CHGNet 0.3.0 (machine-learned potential) gives WAs (Pnma) (+3% biaxial strain in the (001) plane) a strain-induced change in total energy of 10.83 meV per atom and a half-trace of the in-plane stress tensor (compression negative) of 3.187 GPa.